Computed values

Compound; Symmetry; System; Method; Remark; Highest phonon wavenumber at q = 0 (without LO–TO splitting) [cm^-1]
MoAlO4; Cmmm, orthorhombic; at the lattice parameters of MoInO4; PET-OMat-S (machine-learned potential); without LO-TO splitting; 627
KCaYF6; P-6, hexagonal; -; HISS; without LO-TO splitting; 429